When Ag on Ga's site in zinc-blende GaSb (space group F-43m) is calculated with r2SCAN+rVV10 (remark: this charge state isn't settled), the distance from the Ag atom to its nearest neighbour, Sb (charge 0) is 2.63 Å and the displacement of the Ag atom from the lattice site (charge 0) is 0.06 Å.